DFT results

r2SCAN run on AuCu3-type ThSn₃, -1% biaxial strain in the (001) plane finished: minimum optical phonon frequency ω_min at the Γ point (imaginary modes negative) = 70.02 cm-1